Simulation summary

compound & case & theory & remark & hafnium-177 hyperfine interaction tensor eigenvalue closest to zero [MHz] & ¹⁷⁷Hf HFC principal value A$_{ii}$ (second largest in magnitude) [MHz] & principal component of A(¹⁷⁷Hf) with the largest absolute value [MHz] \\
\hline
m-HfO$_2$ & nearest-neighbor $\mathrm{Si_{Hf}}$–$\mathrm{Cu_{i}}$ pair, charge +2, spin 1/2, about C1 symmetry, nucleus: Hf with 7 O at 2.08 to 2.21 Å and 1 Cu at 2.74 Å, 2.74 Å from the atom with the most spin & DFT-HSE06 & hardly checked against measurements for such a metal; the isotropic part lacks core polarization & -3.29 & -3.56 & -3.91 \\